Calculated properties

Calculations on a (10$\bar{1}$0)-oriented slab of CaSn$_{2}$ (ca. 12 Å thick, outermost tin exchanged for lead) with HSE06 (remark: doubtful: this k-mesh is coarse for a metal) yield a work function of 4.2 eV.